HSE06 gives a neutral arsenic monovacancy in ordered In0.5Ga0.5As0.5Sb0.5 in Pmn21 (32-atom supercell, referenced to the pure elements) (remark: doubtful: it includes the strain energy of another functional's geometry) a defect formation energy of 3.2 eV.
PBEsol predicts that a neutral Ga vacancy (site 1 of 3) in Y2CoNi3Ga4 in P-4m2 (30-atom cell, from the pure elements) has a defect formation energy of 1.7 eV.
SCAN+rVV10 gives a neutral copper-on-indium antisite defect in Al4InCuO8 in F-43m (56-atom supercell, referenced to the pure elements) (remark: doubtful: it includes the strain energy of another functional's geometry) a defect formation energy of 1.1 eV.
HSE06+D3(BJ) gives a neutral hydrogen monovacancy in Cu2PtC6N8H6 in P-3m1 (69-atom supercell, referenced to the pure elements) (remark: doubtful: it includes the strain energy of another functional's geometry) a defect formation energy of 2.1 eV.
BEEF-vdW predicts that a neutral S interstitial in Zr4AsN2S in P-6m2 (32-atom cell, from the pure elements) (remark: doubtful: it includes the strain energy of another functional's geometry) has a defect formation energy of 3.6 eV.
HSE06 predicts that a neutral Zn vacancy in ScCo4Zn in F-43m (24-atom cell, from the pure elements) (remark: doubtful: it includes the strain energy of another functional's geometry) has a defect formation energy of 2.2 eV.
HSE06 predicts that a neutral Ta vacancy (next to 4 Mo, 4 Ta and 6 W) in Ta3W2Mo in Pm (36-atom cell, from the pure elements) (remark: doubtful: it includes the strain energy of another functional's geometry) has a defect formation energy of 4.1 eV.
MACE-MPA-0+D3(BJ) (machine-learned potential) gives a neutral gallium monovacancy (site 2 of 3) in ordered In0.625Ga0.375Se0.5S0.5 in P3m1 (48-atom supercell, referenced to the pure elements) a defect formation energy of 2.9 eV.
r2SCAN predicts that a neutral indium monovacancy (site 2 of 5) in Ga2In5P3As4 in Cm (42-atom supercell, referenced to the pure elements) has a defect formation energy of 3.7 eV.
r2SCAN predicts that a neutral uranium monovacancy in UOTe in P4/nmm (24-atom supercell, referenced to the pure elements) (remark: doubtful: it includes the strain energy of another functional's geometry) has a defect formation energy of 4.2 eV.
BEEF-vdW predicts that a neutral palladium-on-tin antisite defect in SnPdCu2 in Pmn21 (32-atom supercell, referenced to the pure elements) (remark: doubtful: it includes the strain energy of another functional's geometry) has a defect formation energy of -0.1 eV.
optB88-vdW predicts that a neutral tellurium monovacancy (site 1 of 3) in Mo2WTe6 in P-6m2 (36-atom supercell, referenced to the pure elements) (remark: doubtful: it includes the strain energy of another functional's geometry) has a defect formation energy of 2.6 eV.
TM predicts that a neutral selenium monovacancy (next to 1 Pt and 2 Sn) in a sheet of Pt2Sn2TiSe10 (30-atom supercell, referenced to the pure elements) (remark: doubtful: it includes the strain energy of another functional's geometry) has a defect formation energy of 1.9 eV.
r2SCAN gives a neutral lanthanum monovacancy (next to 2 Al, 2 Bi and 8 La) in BiAlLa6 in P4/mmm (32-atom supercell, referenced to the pure elements) a defect formation energy of 0.8 eV.
r2SCAN predicts that a neutral interstitial hydrogen atom in CoVSi in R-3m (24-atom supercell, referenced to the pure elements) has a defect formation energy of 0.1 eV.
PET-OMat-S (machine-learned potential) predicts that a neutral Al vacancy (site 1 of 2) in AlB2P3 in P3m1 (36-atom cell, from the pure elements) has a defect formation energy of 1.0 eV.
PBEsol predicts that a neutral Si vacancy (6-fold site) in Y2Au2Si3 in P21/m (28-atom cell, from the pure elements) has a defect formation energy of 1.1 eV.
LDA gives a neutral Ir vacancy (9-fold site) in ScTiIr in P31m (27-atom cell, from the pure elements) a defect formation energy of 4.3 eV.
PBEsol predicts that a neutral lead monovacancy (site 4 of 6) in Pb3S2Se in Cm (36-atom supercell, referenced to the pure elements) has a defect formation energy of 1.4 eV.
OFR2 predicts that a neutral magnesium monovacancy (next to 2 La, 8 Mg and 2 Zn) in ZnLaMg4 in Pmma (24-atom supercell, referenced to the pure elements) (remark: doubtful: it includes the strain energy of another functional's geometry) has a defect formation energy of 1.3 eV.
PET-OMat-S (machine-learned potential) predicts that a neutral Mg-on-Pt antisite in Mg2Pt6B in Fm-3m (36-atom cell, from the pure elements) has a defect formation energy of -0.5 eV.
r2SCAN+D3(BJ) predicts that a neutral Te vacancy in TeSe2 in C2 (24-atom cell, Te-rich) has a defect formation energy of 1.5 eV.
PBEsol predicts that a neutral interstitial nitrogen atom in Rh2Y3 in R-3 (30-atom supercell, referenced to the pure elements) has a defect formation energy of -2.8 eV.
r2SCAN gives a neutral magnesium monovacancy (next to 8 Mg, 5 Pt and 2 Zr) in Pt2ZrMg3 in Pmc21 (24-atom supercell, referenced to the pure elements) a defect formation energy of 2.0 eV.